1. ZnTlGe (P63mc, #186), in the LiTlGe lattice: PBEsol mean nearest-neighbour distance 2.700 Å, average nearest-neighbor distance at the 9-coordinate Zn site 3.028 Å
2. zinc blende boron phosphide, (110) biaxial strain, ε_∥ = +2.4%, ε_⊥ = 0: PBEsol mean nearest-neighbour distance 1.978 Å, minimum first-shell distance around B 1.978 Å, maximum distance from B to its first-shell neighbors 2.000 Å